Within HSE06, ZrSnO4 (space group Cmmm) is found to have a computed band gap of 3.89 eV.